Simulation summary

compound	system	method	remark	result
a-InGaZnO4	O atom (bonded to 1 Ga and 2 Zn; to 1 In, 1 Ga and 2 Zn without the defect; 2.25 Å from the defect) at interstitial H (charge -1; as a hydroxyl; nearest metals Zn at 2.4 Å, Ga at 2.6 Å, In at 2.6 Å, In at 2.9 Å and Zn at 3.2 Å)	LAK on r²SCAN geometries	such values missed their lab check; a learned potential made the glass; it may ionize in a larger cell; metals trap two of the electrons, and in HSE06 such forms are almost never as stable as charge +1; includes a lasting rearrangement of the glass	electric quadrupole coupling constant C_Q of the O-17 nucleus 3.34 MHz
α-cristobalite SiO2(101) slab with single (Q3) silanols at a coverage of 4.9 nm⁻²	C atom (in C8H19HfN2; bonded to 2 H, N and C; one of 3 alike) of the adsorbed product of the step O-Hf(NEt2)3* → O-Hf(NEt2)(NEtCHMe)* + HNEt2 (earlier: Hf(NEt2)4 binds at O-H and loses NEt2 as HNEt2), areal coverage of 0.61 per square nanometer	r²SCAN ΔSCF on r²SCAN+rVV10 geometries	its lab check passed, but had no case like this; the product may have lower forms	C 1s XPS peak position on a binding-energy scale zeroed at the adsorbate-free surface's vacuum level and calibrated with one measured line 290.61 eV